Calculated properties

F-43m CdTe(110) on P63/mmc InGaO3(10-12); r²SCAN+rVV10; work of separation: 0.63 J/m²; shortest distance across: 2.18 Å; interface dipole: -0.79 eV